orthorhombic Ga₈Fe₂Ce (space group Pbam) by r²SCAN+DMFT at 600 K with a fixed double counting and no 4f levels on trivalent Ce, paramagnetic, from the conductivity under 0.5 eV -> plasma energy of the conductivity under 0.5 eV by DMFT 3.12 eV